Calculations on Ti₂SiGeN₄O₂ (No. 1) (+0.5% biaxial strain in the (001) plane) with DFT (PBEsol) yield a calculated energy gap of 2.5 eV.
With HSE06@PBE, we obtain for SnGe₂SiO₈ (No. 35) (+1% biaxial strain in the (001) plane) a calculated energy gap of 3.1 eV.